palmierite-type Ba3Nb2O8 was studied in r²SCAN+D3(BJ)-ATM, where its ε∞ (isotropic average) equals 3.580, its orientationally averaged refractive index in the long-wavelength limit equals 1.892 and its extraordinary minus ordinary refractive index equals 0.031. HfO4Sn2 (space group P42/mbc) (same cell size and shape as Sn2TiO4) was studied in r2SCAN meta-GGA, where its average nearest-neighbor distance equals 2.068 Å and its ⟨d⟩ from the Hf site to its 6 NNs equals 2.057 Å.